Meep, on r2SCAN with the gap of HSE06 gives tetragonal Cd1 Te2 Zn1 (#122) a wire grid polariser extinction ratio (ER) at 365 nm of 13.6 dB and a wire-grid pass-axis transmission (365 nm) of 76 %. Meep, on r2SCAN with the gap of HSE06 predicts that α-cobaltous sulfate has a wire grid polariser extinction ratio (ER) at 365 nm of 0.0 dB and a wire-grid pass-axis transmission (365 nm) of 96 %. Meep, on r2SCAN gives Sr3Rh8B6 (Fmmm) a wire grid polariser extinction ratio (ER) at 365 nm of 23.4 dB and a wire-grid pass-axis transmission (365 nm) of 65 %. Meep, on r2SCAN+rVV10 predicts that zinc-blende gallium(III) antimonide (gap: own, wavelength: 365, period: 100, width: 30, height: 150) has a wire grid polariser extinction ratio (ER) at 365 nm of 48.9 dB and a wire-grid pass-axis transmission (365 nm) of 57 %. Meep, on r2SCAN+U with the gap of HSE06 predicts that orthorhombic O5 Sr1 V2 (#59) has a wire grid polariser extinction ratio (ER) at 365 nm of 0.6 dB and a wire-grid pass-axis transmission (365 nm) of 95 %. Meep, on r2SCAN gives orthorhombic Cd1 Tl5 Y6 (#65) a wire grid polariser extinction ratio (ER) at 365 nm of 21.7 dB and a wire-grid pass-axis transmission (365 nm) of 65 %. Meep, on r2SCAN predicts that CrB-type SrSi (Cmcm) has a wire grid polariser extinction ratio (ER) at 365 nm of 30.1 dB and a wire-grid pass-axis transmission (365 nm) of 65 %. Meep, on r2SCAN gives orthorhombic Nd3 P1 S2 (#71) a wire grid polariser extinction ratio (ER) at 365 nm of 10.8 dB and a wire-grid pass-axis transmission (365 nm) of 75 %. Meep, on r2SCAN gives Sr2Rh4PtB4 (Fmmm) a wire grid polariser extinction ratio (ER) at 365 nm of 21.4 dB and a wire-grid pass-axis transmission (365 nm) of 65 %. Meep, on r2SCAN+U with the gap of HSE06 predicts that tetragonal O4 Sc1 V2 (#141) has a wire grid polariser extinction ratio (ER) at 365 nm of 3.9 dB and a wire-grid pass-axis transmission (365 nm) of 86 %. Meep, on PBEsol predicts that rhombohedral H1 N1 V2 (#166) (gap: HSE06, wavelength: 365, period: 100, width: 30, height: 150) has a wire grid polariser extinction ratio (ER) at 365 nm of 34.1 dB and a wire-grid pass-axis transmission (365 nm) of 71 %. Meep, on r2SCAN with the gap of HSE06 gives beta-chromic arsenate a wire grid polariser extinction ratio (ER) at 365 nm of 0.0 dB and a wire-grid pass-axis transmission (365 nm) of 96 %. Meep, on r2SCAN predicts that hexagonal niobium(IV) selenide (#186) has a wire grid polariser extinction ratio (ER) at 365 nm of 19.3 dB and a wire-grid pass-axis transmission (365 nm) of 71 %. Meep, on r2SCAN predicts that SrRh2Ga2 (Fddd) has a wire grid polariser extinction ratio (ER) at 365 nm of 20.6 dB and a wire-grid pass-axis transmission (365 nm) of 64 %. Meep, on r2SCAN gives cubic N4 Sc1 Zr3 (#221) a wire grid polariser extinction ratio (ER) at 365 nm of 3.8 dB and a wire-grid pass-axis transmission (365 nm) of 75 %. Meep, on r2SCAN predicts that NbTe2 (P63mc) has a wire grid polariser extinction ratio (ER) at 365 nm of 44.0 dB and a wire-grid pass-axis transmission (365 nm) of 59 %.